Simulation summary

Calculations on a neutral Rh vacancy in ScRh3B4 in P63/m (32-atom cell) with r2SCAN+SOC yield a near-Fermi-level density of states (DOS, window half-width ≈ 0.4 eV) of 0.232 states/eV per atom.
Calculations on the (100) surface of CaRh2GeP in I4mm (10.1 Å film) with rVV10 yield a calculated bandgap energy of 0.0 eV.